[r²SCAN+rVV10] polar orthorhombic (Pca21) HfO2, (101) film at +3% biaxial strain: Bader charge of Hf (average) = 2.74 e, Bader charge of O (average) = -1.37 e